Computed values

ruthenium monosilicide (space group Pm-3m, cubic), Si vacancy (V_Si); r²SCAN (remark: not checked against measurements); migration volume 6.7 Å³; Vineyard attempt frequency 0.98 THz; modulus of the transition state's imaginary vibrational frequency 5.4 THz
gas-phase reaction Cu(hfac)2 + NH3 → Cu(NH2)(hfac) + Hhfac, hfac: hexafluoroacetylacetonato; ωB97M-V//PBE0-D3(BJ) (remark: not checked against measurements); enthalpy change of the reaction at 298 K 113.0 kJ/mol; ΔG_rxn at 298 K and 1 bar 95 kJ/mol; ΔG_rxn at 500 K and 1 bar 81 kJ/mol; ΔG_rxn at 700 K and 1 bar 66 kJ/mol
hcp Ru(0001) / 14.7 O atoms per nm² / CsCl-type NiAl(110) junction, bottom → top, 13:7 surface cells, ε_max = 1.1%, close-packed rows ∥; GGA-PBEsol (remark: the same calculation in r2SCAN missed its lab check; an idealized interface; the parted faces rebuild; a lower structure may exist); separation energy per unit area at the weakest plane 2.39 J/m^2
SiO₂-covered Si(001) (model #2), Si atom (bonded to 2 O at 1.65 to 1.67 Å and 2 Si at 2.33 to 2.45 Å; 4.3 Å from the defect's centre; 0.4 Å into the amorphous SiO2 from the interface) at interstitial H (charge -1; 3.1 Å into the Si from the interface) in a stack; HSE06 ΔSCF (remark: atoms' shifts narrowly missed their lab check; one small model of the interface; the frozen core made Si's shifts 12% too large in test molecules; includes this model's interface dipole); Si 2p binding energy shift with respect to the average in the interior of defect-free silicon 1.52 eV
amorphous In-Ga-O with In:Ga = 1:1, O atom (bonded to 3 Ga; 2.64 Å from the defect) at interstitial H (charge +1; as a hydroxyl; nearest metals Ga at 2.5 Å, Ga at 2.7 Å, In at 2.7 Å, In at 2.7 Å and Ga at 2.8 Å); LAK on r2SCAN geometries (remark: such values missed their lab check; a learned potential made the glass); ¹⁷O NMR quadrupolar coupling parameter C_Q 5.65 MHz
ZrO₂(-111) (monoclinic, hydroxylated, bridging OH at 4.5 nm⁻²), N atom (in C11H24HfN3; bonded to 2 C and Hf; N-C 1.44 to 1.45 Å, N-Hf 2.04 Å) of reacted HfCp(NMe2)3 (turned into C11H24HfN3 (with H from the slab, on O)), areal coverage of 0.75 per square nanometer; HSE06 ΔSCF on r2SCAN+rVV10 geometries (remark: its lab check passed, but had no case like this; other products may be lower); N 1s XPS binding energy referred to the vacuum level of the surface before adsorption and calibrated to a single measured peak 402.46 eV
Cu(111) (clean surface), reaction RuO4 → RuO3* + O* at a full inhibitor layer of 2,2,6,6-tetramethyl-3,5-heptanedione (enol) (bound by Hthd → C11H19O2* + ½ H2; 1.3 per nm²), simulation cell cross-section 1.48 nm²; r2SCAN+rVV10 (remark: not checked against measurements; from a constrained structure, not a true saddle; the inhibitors move aside, over an unknown barrier); TS energy relative to separated reactants -3.48 eV; activation energy from the adsorbed state 0.61 eV; ΔETS, inhibited minus uninhibited surface, each at its best site -0.67 eV
ruthenium (space group P6₃/mmc, hexagonal), exchange of a solute Ir atom with a neighboring Ru vacancy, jump vector (1, 1, 0) in fractional coordinates, jump length 2.7 Å; RPBE (remark: not checked against measurements); activation barrier for the jump 2.36 eV
initially clean Si(100)-p(2×2) (asymmetric dimers) with 1.7 F/nm² added, recoil ejection of F from the surface, 1.18 nm² slab at 0 K, outermost F with 1 bond to substrate Si, launched at 6.785 eV along the outward normal, single run; r2SCAN molecular dynamics; ΔE_pot(t = 6.78 fs) 1.57 eV; ΔE_pot(t = 14.93 fs) 3.22 eV; ΔE_pot(t = 23.28 fs) 4.23 eV; ΔE_pot(t = 35.69 fs) 5.06 eV; ΔE_pot(t = 50.7 fs) 5.51 eV; ΔE_pot(t = 67.66 fs) 5.61 eV
non-crystalline InGaZnO₄, O atom (neighbours Ga at 1.86 Å (which has 5 O), Ga at 1.88 Å (5 O), Zn at 1.89 Å (4 O); 2.9 Å from the defect) at an O vacancy holding one H (charge -1; as H on metal; the missing O was bonded to 1 In, 2 Ga and 1 Zn; nearest metals Zn at 1.8 Å, Ga at 2.2 Å, Ga at 2.4 Å, In at 2.5 Å and Ga at 2.9 Å); r²SCAN (remark: such values missed their lab check; a learned potential made the glass; it may ionize in a larger cell; metals trap two of the electrons, and in HSE06 such forms are almost never as stable as charge +1; includes a lasting rearrangement of the glass); ¹⁷O NMR quadrupolar coupling parameter C_Q 3.95 MHz; asymmetry parameter of the nuclear quadrupole interaction 0.31
the reaction NiO(EtCp)* → NiO* + (EtCp)* on Ni(111); RPBE//rev-vdW-DF2 (remark: the saddle has no imaginary mode on a rigid slab; close to its periodic image, so may depend on the cell's size; DFT didn't follow the whole path); activation barrier relative to the adsorbed reactant 1.32 eV
amorphous SiO₂ surface with an OH density of 4.1 nm⁻², bis(ethylcyclopentadienyl)ruthenium adsorbed on a full inhibitor layer of acetic acid (bound by AcOH + OH* → C2H3O2* + H2O; 3.4 per nm²), simulation cell cross-section 1.45 nm²; r2SCAN+rVV10 (remark: one patch of a glass that a learned potential made; the slab has a lower form); minimum interatomic distance between C of the adsorbed molecule and H of the inhibitor layer 2.60 Å; height of the precursor Ru atom above the topmost heavy atom of the undisturbed layer 0.8 Å; net Bader charge of the adsorbed molecule 0.02 e
amorphous Al₂O₃ surface with an OH density of 7.2 nm⁻², Mo(CO)6 adsorbed on a full inhibitor layer of aniline (bound by aniline + OH* → C6H6N* + H2O; 4.5 per nm²), simulation cell cross-section 1.11 nm²; r2SCAN+rVV10 (remark: not checked against measurements; one patch of a glass that a learned potential made; the slab has a lower form); energy change on adsorption of the intact molecule (negative if bound) -0.35 eV
4H-SiC(0001), with one H on each top Si atom, after adsorbing 4.1 HF per nm², 0.98 nm^2 surface supercell; r2SCAN+rVV10 (remark: a rebuilt layer, which a real surface needn't reach; on the hexagonally stacked one of this polytype's two terraces; this method missed its lab check on level shifts); vacuum potential energy step change from the unmodified surface, relative to the deep-slab potential 0.40 eV
dissociative electron ionisation of an isolated SbBr₂(NH₂) molecule into SbBr(NH₂)⁺, atomic bromine and 2 outgoing electrons; CCSD(T)//ωB97X-D3(BJ) (remark: not checked against measurements); thermochemical threshold at 0 K 10.07 eV
Ia-3 In₂O₃ containing 1.9×10²¹ Zr atoms/cm³ in place of 6.25% of the In atoms, dopants: neutral and periodic, site neighbors: 6 O, lattice: undoped r2SCAN, site symmetry: 2, SOC: off; HSE06 on r2SCAN geometries (remark: this method missed its lab check; another form is close in energy, and other methods may prefer it); ΔEBM (pristine host, rigid-band model, equal electron density) 1.735 eV; optical effective mass for the same electron doping modeled by a rigid Fermi-level shift in the undoped host 0.440 m_0; unscreened plasma frequency ħω_p (rigid-band model of the undoped host, same electron density) 2.45 eV
surface reaction Si(CH₃)(OC(CH₃)(CHC(CH₃)(O)))(ads) → SiOC(CH₃)(CHC(CH₃)(O))(ads) + CH₃(ads) on Mo(110); rev-vdW-DF2 (remark: this method missed its lab check); activation barrier relative to the adsorbed reactant 1.20 eV
an O vacancy in a stack of amorphous HfO2 between TiN(111) electrodes with 5.2 more O per nm², 7.3 Å from the electrode's outer plane at interface 1, in the amorphous HfO2, at a site bonded to 3 Hf, 8.6×10¹³ per cm²; r²SCAN (remark: one site in one model; another charge is nearly as low); shortest distance across the vacancy, Hf-Hf 3.00 Å
gas-phase dissociative electron attachment e⁻ + SiH3(NEt2) → SiH3⁻ + NEt2; r2SCAN-D4//ωB97X-D3(BJ) (remark: not checked against measurements); thermochemical threshold at 0 K 2.11 eV
gas-phase reaction Si(NMe2)3(NiPr2) → SiH(NMe2)3 + iPrN=CMe2; ωB97M-V//PBE0-D3(BJ) (remark: not checked against measurements); single-step enthalpy barrier at 298 K 309.9 kJ/mol; one-step Gibbs energy of the transition state relative to the reactants at 298 K and 1 bar 314 kJ/mol; one-step Gibbs energy of the transition state relative to the reactants at 500 K and 1 bar 316 kJ/mol; one-step Gibbs energy of the transition state relative to the reactants at 700 K and 1 bar 318 kJ/mol
monoclinic gallium oxide, F at the O position (F_O), O_3c site (2 oct. Ga nearest neighbors), charge +1 e, defect conc. 1E20/cm³, w/o free-carrier scattering, directional avg.; HSE06 (partly with r2SCAN force constants) + T-matrix and Boltzmann transport (remark: the same calculation in r2SCAN missed its lab check on dopants that give free carriers; the defect's scattering is probably a little low); lattice thermal conductivity κL at 200 K 25.0 W m-1 K-1; lattice thermal conductivity κL at 400 K 11.2 W m-1 K-1; lattice thermal conductivity κL at 600 K 7.34 W m-1 K-1
zinc-blende indium arsenide, Sn at the As position (Sn_As), [defect] = 1×10²⁰ cm⁻³, q = -1, ignoring scattering from mobile carriers; r2SCAN + T-matrix and Boltzmann transport (remark: this method missed its lab check on dopants that give free carriers; the defect's scattering is probably a little low; the host's gap nearly or wholly closes in this functional); κL (300 K, boundary MFP 20 nm) 2.82 W m-1 K-1; κL (300 K, boundary MFP 100 nm) 5.75 W m-1 K-1; κL (300 K, boundary MFP 1000 nm) 11.2 W m-1 K-1
Mo in fcc Ir at the Σ = 11 symmetric tilt boundary, GB plane (113), rotation axis [1-10], X_Ir substitutional at the GB, distance to GB plane 2.3 Å, one X atom per 0.86 nm²; r²SCAN (remark: this method missed its lab check); segregation energy ΔE_seg from a bulk Ir substitutional site (negative if bound) -0.04 eV
beta-Si3N4 (space group P63/m), interstitial H next to interstitial O, net spin 1 μB at charge -2 and 0 μB at charge -3, in a metastable form at charge -3; DD-r2SCAN (remark: one charge is never the lowest (negative U); the pair isn't bound at some charges; such barriers missed their lab check, and real ones can be far lower); height of the crossing point above the initial-state minimum in the configuration coordinate diagram, electron capture at q = -2 0.24 eV; Marcus barrier for electron capture in charge state -2 0.22 eV
gaseous trimethyl(trimethylphosphine)gold (AuMe3(PMe3)), Au atom (bonded to 3 C and P), molecule in vacuo; PBEsol ΔSCF on r2SCAN+rVV10 geometries (remark: its lab check passed, but lacked some of these elements; its calibration, in a metal, may not carry over; less sure for a transition metal in a compound); Au 4f7/2 core-electron binding energy (CEBE) relative to vacuum after calibration to a single measured line 90.83 eV
aqueous cleavage of the Si-O bond of Si(C3H7)(OH)2-OSiH3 (a cluster model of a low-k film or a silane's monolayer) by OH⁻, 3 extra explicit H2O, [etchant] = 1 M, associative pathway; PBE0-D3(BJ)/SMD//B3LYP-D4 (remark: this method missed its lab check; the change with temperature is unreliable); lg(k/s⁻¹) per bond from Eyring theory at 80 °C and c(etchant) = 1 mol/L 2.7
gas-phase dissociative ionization e⁻ + CH2FCF2 → CH2=CF2 + F⁺ + 2 e⁻, parent molecule: 1,1,2-trifluoroethyl radical; B2GP-PLYP-D3(BJ)//ωB97X-D3(BJ) (remark: not checked against measurements); thermochemical threshold at 0 K 19.32 eV
tetragonal (P42/nmc) Hf0.5Zr0.5O2 with C on 6.25% of the cation sites, stress-free, one quasi-random Hf15Zr15C2O64 cell; LDA (remark: the same calculation in r2SCAN+rVV10 missed its lab check; the tetragonal cell is distorted, and is tetragonal only on average); one third of the trace of the static dielectric tensor at fixed strain 27.1; lowest principal static dielectric constant at constant strain 22.5; ε2^S (static, ε1^S ≤ ε2^S ≤ ε3^S, principal values) 27.7; ε_max^S (static, largest principal value) 31.3
HZO (space group Pc, monoclinic), Rh at the Hf position (Rh_Hf), polar orthorhombic phase, Hf and Zr in alternate (001) planes, charge -3, atom: Rh with 4 O at 2.00 to 2.08 Å and 2 Zr at 2.74 to 2.85 Å, part of the defect; HSE06 ΔSCF on r2SCAN geometries (remark: such values missed their lab check, which had only other elements); Rh 3d binding energy minus that of rhodium substituting for hafnium in charge state -1 -2.98 eV
HfO₂ on SiO₂ (both amorphous), O vacancy (charge -2; 3.1 Å into the amorphous SiO2 from the interface; nearest its centre are Si at 1.6 Å, Si at 1.8 Å and O at 2.2 Å) in a stack; PBEsol on HSE06 geometries (remark: atoms' shifts narrowly missed their lab check; one small model of the interface); defect-induced initial-state O 1s CLS of a single atom at 2.9 Å from the centre of the defect -0.87 eV; defect-induced initial-state Si 2p CLS of a single atom at 2.9 Å from the centre of the defect -1.12 eV; defect-induced ΔEB(O 1s) (initial state, one atom 3.2 Å from the defect center, lower of 2 distinct values there) -1.58 eV; change in O 1s binding energy on introducing the defect (initial-state model, single atom, higher in value of 2 kinds of site 3.2 Å from the defect centre) -0.77 eV; defect-induced initial-state Si 2p CLS of a single atom at 3.3 Å from the centre of the defect -0.78 eV; defect-induced initial-state O 1s CLS of a single atom at 3.4 Å from the centre of the defect -2.12 eV
EtOH adsorbed on GaN(0001), with OH on three in four of the top Ga atoms and H2O on the rest, adsorbed without dissociation, 0.95/nm²; HSE06-D3//r2SCAN+rVV10 (remark: not checked against measurements; the slab has an unscreened polarization field; the surface is metastable, as it has a lower form); ΔE_ads (negative means binding) -0.77 eV
O₂ as a molecular interstitial in an amorphous oxide with cation composition Ga:Zn = 1:2, site next to a void, relaxing at q = 0 to triplet O₂ with no O–metal bonds, Fermi level at the CBM, referenced to gas-phase O₂; HSE06 (relaxed in HSE06) (remark: a learned potential made the glass; not checked against measurements, and a related check on crystals missed; without dispersion; one site in one model; includes a lasting rearrangement of the glass); formation energy in charge state -1 0.61 eV